{"formula": "cubic Bi3Th4", "sg": "#220", "xc": "r2SCAN+rVV10, quasi-harmonic to first order", "r2SCAN thermal pressure coefficient at 300 K [MPa/K]": 1.81, "Grüneisen parameter γ at 300 K (r2SCAN+vdW)": 1.40, "orientationally averaged coefficient of linear thermal expansion α at 300 K from r2SCAN with van der Waals interactions [×10⁻⁶ K⁻¹]": 8.1}